{"compound": "tantalum vanadium germanide (Ta2VGe6)", "space_group": "C222", "method": "PBEsol", "electronic density of states near the Fermi level (within about 0.2 eV) [states/eV per atom]": 0.454, "polycrystalline shear modulus in the Voigt-Reuss-Hill approximation [GPa]": 114.5, "Young's modulus E in the Hill approximation [GPa]": 277.4, "Voigt-Reuss-Hill Poisson ratio ν_VRH": 0.211, "longitudinal sound velocity vl (polycrystalline) [km/s]": 5.534, "shear sound speed (polycrystalline) [km/s]": 3.349}
{"compound": "strontium palladium gold silicide (SrPdAuSi2)", "space_group": "I-4m2", "system": "+2.4% [110] uniaxial strain, lateral dimensions fixed", "method": "PBEsol", "electronic density of states near the Fermi level (within about 0.2 eV) [states/eV per atom]": 0.448, "strain energy Es [meV per atom]": 4.277, "uniaxial tensile stress (negative in compression) [GPa]": 3.031}
{"compound": "dimolybdenum carbide (Mo2C)", "space_group": "P-3m1", "system": "same cell size and shape as Ta2C", "method": "LAK", "electronic density of states near the Fermi level (within about 0.2 eV) [states/eV per atom]": 0.616, "average Fermi velocity [10⁵ m/s]": 5.320}
{"compound": "ordered Ga0.25In0.75As", "space_group": "P2/m", "method": "HSEsol", "electronic density of states near the Fermi level (within about 0.2 eV) [states/eV per atom]": 0.272}
{"compound": "Yb-Ni-Cd compound YbNi4Cd", "space_group": "F-43m", "method": "OFR2", "electronic density of states near the Fermi level (within about 0.2 eV) [states/eV per atom]": 1.155}
{"compound": "Ti-Ag compound TiAg", "space_group": "Pm-3m", "method": "HSE06", "electronic density of states near the Fermi level (within about 0.2 eV) [states/eV per atom]": 0.555, "spin polarization P close to the Fermi level [%]": -1.26, "maximum local spin moment [Bohr magnetons]": 1.106}
{"compound": "Sc3RuAg2", "space_group": "P4/mmm", "method": "vdW-DF3-opt2", "electronic density of states near the Fermi level (within about 0.2 eV) [states/eV per atom]": 0.693}
{"compound": "NbPt3", "space_group": "P63/mmc", "method": "OFR2", "electronic density of states near the Fermi level (within about 0.2 eV) [states/eV per atom]": 0.624}